Within optB88-vdW, Pd3Pt3Ag2 [C2/m, monoclinic] (remark: doubtful: it includes the strain energy of another functional's geometry) is found to have an energy of mixing from Pd3Ag and Pt3Ag in the Cmmm structure of -9.960 meV/atom.